## pristine rutile TiO$_2$(110), Cl atom (in Cl3Si; bonded to Si; Cl-Si 2.01 Å; one of 2 alike) of the adsorbed product of the step Si2Cl6 → SiCl3* + SiCl3* (SiCl3 = trichlorosilyl), coverage = 0.87/nm2
HSE06 ΔSCF on r2SCAN+rVV10 geometries results
remark: its lab check passed, but had no case like this; the product may have lower forms
core-level Cl 2p3/2 binding energy (from the vacuum level of the adsorbate-free surface, calibrated to one measured line): 205.46 eV

## the transition state of the gas-phase ligand exchange RuOF4 + Al(CH3)2Cl → RuOClF3 + Al(CH3)2F, singlet path, step 2 of 2
ωB97X-D3(BJ) results
magnitude of the imaginary frequency: 123 cm-1
total Hirshfeld charge on the first reactant's atoms: -0.06 e